{"formula": "monoclinic Al1 B6 Sb7", "sg": "Cm", "case": "uniaxial strain ∥ [100]: +2.4%, transverse dimensions constant", "xc": "PET-OMAD-S+D3(BJ) (machine-learned potential)", "energy relative to the unstrained structure [meV per atom]": 5.446, "uniaxial normal stress (compression negative) [GPa]": 3.842}
{"formula": "cubic sodium iodide", "sg": "Fm-3m", "case": "biaxially strained by -1.2% in the (001) plane", "xc": "DFT (LDA)", "energy relative to the unstrained structure [meV per atom]": 1.542, "mean biaxial stress (tension positive) [GPa]": -0.692}
{"formula": "monoclinic Bi3 Sb1 Te6", "sg": "Pm", "case": "biaxially strained by +3% in the (001) plane", "xc": "PBE+D3(BJ)", "energy relative to the unstrained structure [meV per atom]": 11.19, "mean biaxial stress (tension positive) [GPa]": 1.743}
{"formula": "rhombohedral Mo6 Na1 Se8", "sg": "R-3", "case": "biaxially strained by +2.4% in the (0001) plane", "xc": "PET-MAD-S 1.6 (machine-learned potential)", "energy relative to the unstrained structure [meV per atom]": 4.200, "mean biaxial stress (tension positive) [GPa]": 1.260}
{"formula": "6H-zinc sulfide", "case": "uniaxially strained by -3% along [0001]", "xc": "DFT (PBE)", "energy relative to the unstrained structure [meV per atom]": 6.571, "uniaxial normal stress (compression negative) [GPa]": -3.466}
{"formula": "Pt2Si3", "sg": "P63/mmc", "case": "-2.25% biaxial strain in the (0001) plane, other dimensions held", "xc": "MACE-MPA-0 (machine-learned potential)", "energy relative to the unstrained structure [meV per atom]": 19.18, "mean biaxial stress (tension positive) [GPa]": -8.922}
{"formula": "trigonal C2 Na2 Pd1", "sg": "P-3m1", "case": "biaxially strained by +2.4% in the (0001) plane", "xc": "DFT (LDA)", "energy relative to the unstrained structure [meV per atom]": 3.897, "mean biaxial stress (tension positive) [GPa]": 1.627}
{"formula": "rhombohedral Ag1 Cu1 O6 Ta2", "sg": "R32", "case": "uniaxially strained by -0.5% along [0001]", "xc": "optB86b-vdW", "remark": "doubtful: it includes the strain energy of another functional's geometry", "energy relative to the unstrained structure [meV per atom]": 0.166}
{"formula": "monoclinic Ge1 Rb2 S3", "sg": "C2/m", "case": "biaxially strained by +1.5% in the (001) plane", "xc": "PET-OMat-S (machine-learned potential)", "energy relative to the unstrained structure [meV per atom]": 1.223, "mean biaxial stress (tension positive) [GPa]": 0.383}
{"formula": "Mo1 Re1 S4", "case": "nanosheet, in-plane strain: +6%, biaxial", "xc": "MACE-MPA-0 (machine-learned potential)", "energy relative to the unstrained structure [meV per atom]": 115.9, "average in-plane stress σ2D (+ tensile, − compressive) [N/m]": 8.772}
{"formula": "trigonal Ge5 Si7", "sg": "P3m1", "case": "uniaxial strain ∥ [1-100]: +2%, transverse dimensions constant", "xc": "DFT (PBEsol)", "energy relative to the unstrained structure [meV per atom]": 4.311, "uniaxial normal stress (compression negative) [GPa]": 3.180}
{"formula": "trigonal B5 Ga1 N5 P1", "sg": "P3m1", "case": "biaxially strained by +1.2% in the (0001) plane", "xc": "DFT (PBE)", "energy relative to the unstrained structure [meV per atom]": 3.798, "mean biaxial stress (tension positive) [GPa]": 6.858}